## FeAl₂Br₈ in C2/m, #12
r2SCAN+U+rVV10 results
volume: 30.1 Å³ per atom

## Nb₇Ge₃ in P2₁/m, #11
r2SCAN meta-GGA results
density: 8.35 g/cm³
energy above competing phases: 10 meV/atom
cohesive energy: 6.12 eV/atom
states at Fermi level: 0.47 per eV per atom

## HfTi₇MnB₁₈ in C2, #5
r2SCAN meta-GGA results
volume: 8.7 Å³ per atom

## HfZrSn₂O₆ in Pc, #7
r2SCAN+rVV10 results
formation energy: -2.85 eV per atom

## ScFeSi in P-62m, #189
r2SCAN meta-GGA results
magnetic moment: 0.00 μB per atom

## Ni₂NbO₅ in Cc, #9
r2SCAN+U results
magnetic moment: 0.00 μB per atom

## V₅FeNi₂ in P-4m2, #115
r2SCAN meta-GGA results
density: 7.24 g/cm³
energy above competing phases: 42 meV/atom
cohesive energy: 4.79 eV/atom
states at Fermi level: 1.11 per eV per atom

## NiS in Fm-3m, #225, (211) slab
r2SCAN meta-GGA results
surface energy: 0.98 J/m²